Crystal & System & Functional & Shortest O-Cu contact [Å] & Oxygen solute charge by Bader partitioning [e] & O solute Voronoi volume [Å³] \\
\hline
interstitial oxygen at the asymmetric 35.4° Σ27 grain boundary (1 -4 1)/(-11 -4 5) in face-centred cubic copper & site no. 65 of 91 in order of increasing energy from a machine-learning potential, 1.23 solutes per nm² & r2SCAN meta-GGA & 1.93 & -1.12 & 8.9 \\